Computed values

CH4 adsorbed on bare amorphous HfO2, coverage 0.84 per nm², intact
functional: r²SCAN+rVV10
remark: one small patch, and a learned potential made the glass
shortest bond from adsorbate C to surface Hf: 2.77 Å
largest change in C-H bond length on adsorption: 0.012 Å